First-principles data

Co₃AsO₈ [R3̄m] by WC => mean density of states in a window of roughly ±0.4 eV centred on E_F 0.707 states/eV per atom, spin polarisation in the vicinity of the Fermi level -51.99 %, largest local spin magnetic moment μ_spin 0.471 μ_B